Calculated properties

| crystal | space group | system | theory | remark | result |
|---|---|---|---|---|---|
| [Pb(NH₃)₄(H₂O)]²⁺ + NH₃ ⇌ [Pb(NH₃)₅]²⁺ + H₂O in water | - | - | PBE0-D3(BJ)/SMD//B3LYP-D4 with no outer waters | the same calculation in ωB97M-V/SMD missed its lab check; the method's mean absolute error on like measurements is 8.8 log units | lg K for complex formation at 25 °C 0.4 |
| aqueous cleavage of the B-N bond of B(OH)2-NHBH2 (a cluster model of boron nitride) by H3PO4 | - | microsolvated by 3 extra waters, 1 mol/L etchant, associative route | ωB97M-V/SMD//B3LYP-D4 | this method missed its lab check | G_rel of the 3rd intermediate (adduct, T = 25 °C, zero at isolated reactants) 52.5 kJ/mol; Gibbs free energy of TS4 (B–N cleavage and H transfer) relative to the separated reactants at 25 °C 78.1 kJ/mol; relative free energy of the product complex (PC) at 25 °C, with the sum of the isolated reactants set to zero 5.1 kJ/mol |
| the aqueous cleavage of the Si-O bond of SiF2-O in the ring SiF2O(SiH2O)4 (a cluster model of SiO2) by water | - | 3 further explicit waters, in pure water, associative path | r2SCAN-D4/SMD//B3LYP-D4 | this method missed its lab check; in ωB97M-V/SMD it lies below a neighboring minimum, so is no barrier from that side | ΔG(separated reactants → TS2) at 25 °C (H transfer) 6.8 kJ/mol; ΔG‡ for H transfer via TS3 measured from the separated reactants at 25 °C 28.9 kJ/mol; free energy of the Si–O bond-breaking transition state TS4 relative to the isolated reactants at 25 °C 38.6 kJ/mol |
| STHs (O-O peroxide defect, q = +2) in a-In-Zn-O (In/Zn = 1/2) | - | on atoms within a few Å of an O site at the top of the valence band, originally bonded to Zn at 1.99 Å, In at 2.12 Å, In at 2.41 Å, Zn at 2.49 Å | HSE06 (relaxed in HSE06) | a learned potential made the glass; not checked against measurements, and a related check on crystals missed; one site in one model; includes a lasting rearrangement of the glass; a lower form of another sort isn't counted | effective electron correlation energy (U) -0.88 eV |
| orthorhombic Li₂In | Cmcm | geometry optimized at the r²SCAN level, axis convention c < a < b | HSE06 + Boltzmann transport with a constant mean free path | the same calculation in r2SCAN missed its lab check | effective carrier density derived from the magnitude of the averaged Hall coefficient at 295 K 2.39 ×10²² cm⁻³; Hall mobility μH at 295 K per nanometer of mean free path 1.63 cm²/Vs |
| a free-standing (111) film of 10 cation layers cut from monoclinic (P21/c) HfO2 | - | bare | r2SCAN+rVV10 | not checked against measurements | mean d(M–O_2c) at the surface 1.99 Å; average net atomic charge (Bader) of surface oxygen with 2 cation neighbors -1.26 e; mean d(M–O_3c) at the surface 2.14 Å; average net atomic charge (Bader) of surface oxygen with 3 cation neighbors -1.33 e; mean d(M–O_4c) at the surface 2.20 Å; average net atomic charge (Bader) of surface oxygen with 4 cation neighbors -1.34 e |
| CCHCHCHCCC* → CCCHCHCCC* + H* on Mo(110) | - | - | harmonic transition-state theory on rev-vdW-DF2 | this method missed its lab check on barriers; the barrier may be far too high, as the path may not begin at the reactant's lowest pose | log10(k1/s⁻¹), forward step, T = 200 °C 8.5; log10(k1/s⁻¹), forward step, T = 300 °C 9.3; log10(k1/s⁻¹), forward step, T = 400 °C 9.8; log10 of the reverse reaction rate per site in s⁻¹ at unit coverages and 300 °C 3.9 |
| C15 HfW₂ | - | at the r2SCAN equilibrium geometry | r2SCAN + spin-orbit coupling + Boltzmann transport with a constant relaxation time | the same calculation in r2SCAN missed its lab check on Hall coefficients for a constant mean free path; the mean Hall coefficient's sign depends on the scattering that is assumed | low-field ordinary Hall constant at 295 K (positive if hole-like) 1.34 ×10⁻¹⁰ m³/C |
| stepped 4H-SiC(0001) surface with bilayer steps, H-terminated except at the reaction site | - | reaction SiH2Cl* + H* → SiH2* + HCl(g) (elimination from an adsorbed fragment; the group's Cl leaves with the other site's H, and its Si atom bonds to that site) at an atom of a step's edge and a top atom bonded to it (C-SiH2Cl and Si-H), cell cross-section 2.62 nm² parallel to the surface | ωB97M-V//r2SCAN+rVV10 with a CCSD(T) cluster correction | not checked against measurements | activation energy from the start of the reaction path 3.22 eV; backward barrier from the adsorbed products 0.56 eV |
| the sublimation 1/3 Cu3(C5H4F3N2)3(s) → CuC5F3H4N2(g) (C5H4F3N2 has SMILES Cc1cc(C(F)(F)F)n[n-]1) | - | molecular crystal, space group Cc, 2 formula units per primitive cell | rev-vdW-DF2 | this method missed its lab check on differences between like compounds; this functional's sublimation energies depend on the pseudopotentials | sublimation energy at 0 K without ZPE 323.6 kJ/mol; enthalpy of sublimation at 298 K, estimated as the static sublimation energy minus 2RT 318.7 kJ/mol |
| interstitial H in the SiO₂/Si(110) interface region | - | bonded to 2 Si (charge +1) or 1 Si (charge -1), 7.7 Å into Si from interface 1 | HISS | one site in one model; the same calculation in HSE06 missed its lab check | +1/-1 trap level above the silicon valence band edge 1.07 eV |
| diamond-cubic Ge | Fd-3m | Te on Ge's site, charge +2, no free-carrier scattering, 1e20 defects/cm³ | r2SCAN + T-matrix and Boltzmann transport | this method missed its lab check on dopants that give free carriers | κ_lat at 300 K with the defects modeled as pure mass disorder 51.2 W m⁻¹ K⁻¹; lattice thermal conductivity at 300 K with defect scattering from force-constant changes only 50.0 W m⁻¹ K⁻¹ |
| Ti substituting for Si at the (110) twin boundary in MnP-type NiSi | - | one solute atom per 0.68 nm² | RPBE | not checked against measurements | solute binding energy at the most stable site relative to a substitutional site in bulk NiSi, negative if bound -0.91 eV |
| alpha-quartz SiO2 | P3221 | Mg on Si's site next to P on Si's site, charge 0, spin 1/2, about C1 symmetry, nucleus: Mg with 4 O at 1.83 to 1.99 Å, part of the defect, 1.99 Å from the atom with the most spin | DD-PBE0 on HSE06 geometries | HSE06, which gave the structure, may spread the hole too far | ²⁵Mg nuclear quadrupole coupling constant -16.7 MHz; Voronoi spin population of the atom -0.005 electrons |
| amorphous In-Zn oxide (In:Zn = 1:3) | - | In atom (with a share of the trapped electrons; neighbours O at 2.13, 2.24 and 2.26 Å; nearest metal Zn at 2.66 Å; 2.48 Å from the defect) at interstitial H (charge -1; as a hydroxyl; nearest metals Zn at 2.4 Å, Zn at 2.4 Å, In at 2.5 Å, In at 2.6 Å and Zn at 3.4 Å) | r2SCAN meta-GGA | such values missed their lab check, which had only other elements; a learned potential made the glass; it may ionize in a larger cell; metals trap two of the electrons, and in HSE06 such forms are almost never as stable as charge +1 | C_Q(¹¹⁵In) -252 MHz; asymmetry parameter η of the electric field gradient tensor 0.65 |
| neutral Be atom interacting with a neutral Re atom in vacuum | - | lowest electronic state found, head-on collision, vs. center-of-mass energy | scalar-relativistic r2SCAN | not checked against measurements | classical turning point at 300 eV 0.580 Å; classical turning point at 1000 eV 0.3879 Å; classical turning point at 3000 eV 0.2482 Å |